| Compound | Symmetry | Case | Functional | Remark | Result |
|---|---|---|---|---|---|
| ScInSi2O7 | Imma, #74 | -3% biaxial strain in the (001) plane | LAK | doubtful | m_h* (harmonic average over directions) 1.489 m_e |
| NaBiCl6 | R-3m, #166 | - | r2SCAN | doubtful | m_h* (harmonic average over directions) 1.768 m_e |
| cubic monocalcium silicate perovskite | - | -4.5% uniaxial strain along [001], other dimensions held | PBEsol+D3 | - | m_h* (harmonic average over directions) 0.845 m_e; energy relative to the unstrained structure 26.50 meV/atom; σ_uniaxial (tensile > 0) -22.17 GPa |
| NaClF | I4/mmm, #139 | - | SCAN | - | m_h* (harmonic average over directions) 1.779 m_e |
| orthorhombic ferrous disulfide | - | +2.4% uniaxial strain along [010], other dimensions held | TPSS | - | m_h* (harmonic average over directions) 0.950 m_e; energy relative to the unstrained structure 8.952 meV/atom; σ_uniaxial (tensile > 0) 8.634 GPa |
| Ba2HgS3 | Pnma, #62 | - | PBEsol | - | m_h* (harmonic average over directions) 0.661 m_e |
| Ge2TeS3 | C2 | +1% uniaxial strain along [010], other dimensions held | r2SCAN | doubtful | m_h* (harmonic average over directions) 1.414 m_e |
| HgCd7S6Se2 | P3m1 | - | r2SCAN-L | - | m_h* (harmonic average over directions) 0.343 m_e |
| magnesium antimonate | C2/m, #12 | - | r2SCAN | doubtful | m_h* (harmonic average over directions) 3.851 m_e |
| AgSc4AlSe8 | P-42m, #111 | +2.4% uniaxial strain along [100], other dimensions held | r2SCAN | - | m_h* (harmonic average over directions) 1.396 m_e; energy relative to the unstrained structure 1.528 meV/atom; σ_uniaxial (tensile > 0) 0.797 GPa |
| HfZrPtS6 | P3m1 | - | N12 | - | m_h* (harmonic average over directions) 0.940 m_e |
| Mg5BeNiO8 | Immm, #71 | - | HSE06 | doubtful | m_h* (harmonic average over directions) 1.756 m_e |
| monoclinic aluminum orthoniobate | - | +1.5% uniaxial strain along [010] | WC | doubtful | m_h* (harmonic average over directions) 3.089 m_e |
| Cs2InSb | P21/m | +1% uniaxial strain along [010], other dimensions held | r2SCAN | - | m_h* (harmonic average over directions) 1.300 m_e; energy relative to the unstrained structure 0.465 meV/atom; σ_uniaxial (tensile > 0) 0.297 GPa |
| PbBiAsSe5 | P-1 | - | HISS | doubtful | m_h* (harmonic average over directions) 0.698 m_e |
| C6H14S5 | C2, #5 | at 3 GPa | r2SCAN+D3(BJ) | - | m_h* (harmonic average over directions) 1.427 m_e |
| Sr2NaAuO4 | P4/mmm | - | r2SCAN | doubtful: two programs disagree under PBEsol | m_h* (harmonic average over directions) 1.345 m_e |
| PbHg2ZnTe4 | R3m, #160 | - | r2SCAN | - | m_h* (harmonic average over directions) 0.218 m_e |
| C23H6F10O2S2 | P-1, #2 | at 1 GPa | HISS | doubtful | m_h* (harmonic average over directions) 2.067 m_e |
| CaPb2O5 | P-1, #2 | - | LDA | doubtful | m_h* (harmonic average over directions) 3.080 m_e |
| Sr3Sb2O8 | R-3m, #166 | - | mTASK | doubtful | m_h* (harmonic average over directions) 3.666 m_e |
| Ga5Sb2AsS3 | Pmm2, #25 | - | TASK | - | m_h* (harmonic average over directions) 0.223 m_e |
| Rb3NbO4 | I-42m, #121 | +3% biaxial strain in the (100) plane | SCAN | doubtful | m_h* (harmonic average over directions) 4.215 m_e |
| C4H4O2 | P-1, #2 | at 1 GPa | rVV10 | doubtful | m_h* (harmonic average over directions) 2.456 m_e |
| C2N2O6S2 | C2/c, #15 | at 1.5 GPa | rVV10 | doubtful | m_h* (harmonic average over directions) 6.481 m_e |
| TlVF8 | Amm2, #38 | -1% uniaxial strain along [001] | BEEF-vdW | doubtful | m_h* (harmonic average over directions) 0.947 m_e |
| Ge2SeTe | Cm | - | rev-vdW-DF2 | - | m_h* (harmonic average over directions) 0.419 m_e; isotropic shear modulus μ (Hill approximation) 15.66 GPa; E_VRH 39.51 GPa; median photon energy hν for optical transitions 2.219 eV; ν_H 0.262 |
| NaCdF3 | Pm-3m, #221 | - | PBEsol | doubtful | m_h* (harmonic average over directions) 0.980 m_e |
| CaAgAsS4 | C2, #5 | - | LDA | doubtful | m_h* (harmonic average over directions) 1.856 m_e |
| CSe2 | P42/mnm | at 3 GPa | HSE06+D3 | doubtful | m_h* (harmonic average over directions) 0.539 m_e |
| NaNbO3 | Pm-3m | at 4 GPa | HSE06 | doubtful | m_h* (harmonic average over directions) 1.471 m_e |
| KRb3Li4Te4 | I4mm, #107 | -1.5% biaxial strain in the (001) plane, other dimensions held | WC | doubtful | m_h* (harmonic average over directions) 0.731 m_e |